DFT results

compound	case	method	remark	relative energy with respect to the ferroelectric Pca2_1 phase [meV per formula unit]
antipolar orthorhombic (Pbca) ZrO2 with Sb on 6.25% of the cation sites and compensating vacancies on 1.56% of the O sites	stress-free, one quasi-random Zr30Sb2O63 cell	r²SCAN+rVV10	not checked against measurements	-2.1
tetragonal (P42/nmc) ZrO2 with Mg on 9.38% of the cation sites and compensating vacancies on 4.69% of the O sites	stress-free, one quasi-random Zr29Mg3O61 cell	LDA	the same calculation in r2SCAN+rVV10 missed its lab check; a more distorted form of the stress-free polar phase is lower	-58.5
tetragonal (P42/nmc) Hf0.5Zr0.5O2 doped with 18.8 at.% Sn (cation basis)	stress-free, one quasi-random Hf13Zr13Sn6O64 cell	r2SCAN	the same calculation in r2SCAN+rVV10 missed its lab check	38.0
Be-doped m-HfO2 (P21/c), 9.38 cat% Be, with 4.69% compensating O vacancies	stress-free, one quasi-random Hf29Be3O61 cell	PBEsol	not checked against measurements; the polar phase is strongly distorted; a more distorted form of the stress-free polar phase is lower	-66.4
tetragonal (P42/nmc) Hf0.5Zr0.5O2 doped with 6.25 at.% C (cation basis)	stress-free, one quasi-random Hf15Zr15C2O64 cell	r²SCAN+rVV10	this method missed its lab check; the tetragonal cell is distorted, and is tetragonal only on average	14.2
P21/c-phase ZrO2 doped with aluminum (6.25% of cations), with oxygen vacancies on 1.56% of oxygen sites for charge compensation and on another 1.56% without compensation	stress-free, one quasi-random Zr30Al2O62 cell	PBEsol	not checked against measurements	-28.1
monoclinic (P21/c) ZrO2 with Sc on 12.5% of the cation sites and Nb on 12.5% of the cation sites	stress-free, one quasi-random Zr24Sc4Nb4O64 cell	HSE06 on r²SCAN+rVV10 geometries	not checked against measurements	-61.0
tetragonal (P42/nmc) ZrO2 with Ta on 12.5% of the cation sites and compensating vacancies on 3.12% of the cation sites	stress-free, one quasi-random Zr27Ta4O64 cell	r²SCAN+rVV10	this method missed its lab check	21.5
monoclinic Hf0.5Zr0.5O2, space group P21/c, with Lu on 3.12% and Ta on 3.12% of cation sites	stress-free, one quasi-random Hf15Zr15LuTaO64 cell	r²SCAN+rVV10	not checked against measurements	-37.2
(Y, Nb)-codoped t-HfO2 (P42/nmc) with dopants on 12.5% and 12.5% of cation sites, respectively	stress-free, one quasi-random Hf24Y4Nb4O64 cell	LDA	the same calculation in r2SCAN+rVV10 missed its lab check	6.7
antipolar o-ZrO2 (Pbca) with 18.8% Sb cation substitution compensated by 4.69% vacancies on the O sublattice	stress-free, one quasi-random Zr26Sb6O61 cell	PBEsol	not checked against measurements; a more distorted form of the stress-free antipolar phase is lower	18.8
monoclinic HfO2 of space group P21/c doped with Ta at a 12.5% cation-site fraction and N at a 6.25% anion-site fraction	stress-free, one quasi-random Hf28Ta4O60N4 cell	r2SCAN	not checked against measurements	-76.5
Hf0.5Zr0.5O2 in the monoclinic P21/c phase with cation-site fractions of 6.25% Gd and 3.12% Si and a compensating O-site vacancy fraction of 1.56%	stress-free, one quasi-random Zr15Hf14Gd2SiO63 cell	r2SCAN	not checked against measurements	-40.6
antipolar Pbca phase of Hf0.5Zr0.5O2 with 12.5% of the cations replaced by Gd, another 6.25% by Si and 3.12% of the O atoms removed for charge compensation	stress-free, one quasi-random Hf13Zr13Gd4Si2O62 cell	LDA	not checked against measurements; a more distorted form of the stress-free polar phase is lower	4.8
monoclinic (P21/c) Hf0.5Zr0.5O2 with Sm on 18.8% of the cation sites and compensating vacancies on 4.69% of the O sites	stress-free, one quasi-random Hf13Zr13Sm6O61 cell	r²SCAN+rVV10	not checked against measurements; the polar phase is strongly distorted; a more distorted form of the stress-free polar phase is lower	-4.4
antipolar orthorhombic (Pbca) ZrO2 with Pb on 6.25% of the cation sites and compensating vacancies on 3.12% of the O sites	stress-free, one quasi-random Zr30Pb2O62 cell	PBEsol	not checked against measurements	-11.6